First-principles data

We ran PET-OMAD-S (machine-learned potential) on SrMgS2 in P4/mmm, tetragonal (remark: without LO-TO splitting) and found that its highest optical phonon frequency at Γ is 305 cm^-1.